Ni4Au2Sn7, (001)-oriented film, thickness: approx. 8 Å, indexing: ordered cell, substitution: In for outermost Sn by DFT-r2SCAN -> electronic DOS in a window of about ±0.2 eV centered on the Fermi energy 0.578 states/eV per atom
Cs2ThI4Br2 [I4/mmm] by DFT-HSE06 -> calculated E_gap 4.08 eV
CaTi2Ga4(100) slab [I4/mmm], t_film = 6.8 Å by DFT-PBEsol -> surface energy 1.57 J/m2
YNiZn3 [P21/m], (010) surface, 8.0 Å film by SevenNet-l3i5 (machine-learned potential) -> surface energy 0.92 J/m2
ordered Mg0.5Cd0.5Te [Pmm2], Bi_Te (site 6 of 6), dopant: Bi, 16.7% by DFT (LDA) (remark: doubtful) -> net spin magnetisation per cell 0.275 μ_B, largest local spin magnetic moment μ_spin 0.074 μ_B
IrRh3 [Pmmm] by r2SCAN+SOC -> electronic DOS in a window of about ±0.2 eV centered on the Fermi energy 1.179 states/eV per atom, average vF 4.304 10⁵ m/s
CaPdZn2Ge(100) slab [Imm2], t_film = 4.1 Å by DFT-r2SCAN -> surface energy 1.02 J/m2
hexagonal close-packed nickel, Al_Ni, 1 of 36 replaced by r2SCAN+rVV10 (remark: doubtful) -> substitutional energy -1.50 eV
Ca2MgRh3 [P63/mmc] by MACE-MPA-0 (machine-learned potential) (remark: without LO-TO splitting) -> top zone-centre optical mode 296 cm⁻¹
Sc4SnBiN2 [P-6m2], neutral Sn_Sc (site 1 of 2), 32-atom simulation cell, with respect to the elemental phases by r2SCAN+SOC (remark: doubtful: it includes the strain energy of another functional's geometry) -> E_f 4.41 eV
HfZrS2Te2, Sc substituting for Hf in a sheet, 1 in 6 by DFT-PBEsol -> substitutional energy -0.35 eV
Sc3RhGa2 [P4/mmm] by DFT-PBEsol -> K0 103 GPa
NaF3(11-20) slab [R-3m], t_film = 5.6 Å by HSE12 -> calculated lowest direct bandgap 4.691 eV
SrMgPd5P2 [P4/mmm], neutral Mg interstitial, 36-atom cell, from the pure elements by DFT-r2SCAN -> E_f 2.56 eV
Sc3RuPt2 [P-3m1] by PET-OMAD-S (machine-learned potential) (remark: without LO-TO splitting) -> top zone-centre optical mode 258 cm⁻¹
ditantalum silicide (Ta2Si) [I4/mcm], Re_Si, 1 of 8 replaced by DFT-r2SCAN -> electronic DOS in a window of about ±0.4 eV centered on the Fermi energy 0.607 states/eV per atom
RuIn2 [P4/mmm] by DFT-HSE06 -> V/N 20.9 A^3/atom
Y4Ir7Ge6 [Im-3m], neutral Ir_i, 34-atom simulation cell, with respect to the elemental phases by optB88-vdW (remark: doubtful: it includes the strain energy of another functional's geometry) -> E_f 4.79 eV
FrCs3H4O4 [P1] by DFT-r2SCAN -> arithmetic mean of the Voigt and Reuss shear moduli 10.66 GPa, Young's modulus (Voigt–Reuss–Hill average) 27.37 GPa, mixing energy relative to FrHO and CsHO in the Cmc21 structure 1.025 meV atom⁻¹, polycrystalline Poisson's ratio ν (Hill average) 0.284, longitudinal sound speed in the polycrystalline material 2.647 km s⁻¹, transverse sound velocity vt of the polycrystalline aggregate 1.454 km s⁻¹
ordered HfS1.5Se0.5 [Pm], two-dimensional (2D) nanosheet, layer count 1 by rVV10 -> ionization potential (IP) 6.14 eV
CaPd3Bi [Imma], neutral Pd-on-Bi antisite, 30-atom cell, from the pure elements by DFT-r2SCAN -> E_f 0.59 eV
IrN2 [P21/c], Cr substituting for Ir, 1 in 16 by LMBJ (remark: doubtful: the moment doesn't fit the electron count, so bands are partly filled on this k-mesh) -> net spin magnetisation per cell 2.852 μ_B, largest local spin magnetic moment μ_spin 2.507 μ_B
silver trifluoride (AgF3) [Pnma], (001) surface plane, t_film = 8.4 Å by DFT-HSE06 (remark: doubtful) -> EA 8.93 eV
Sc2VAlO6 [R3], Zn_Al, 1 of 4 replaced by optPBE-vdW -> calculated widest DOS gap near the Fermi level EF 2.258 eV, calculated ε(lowest unoccupied) − ε(highest occupied) 0.000 eV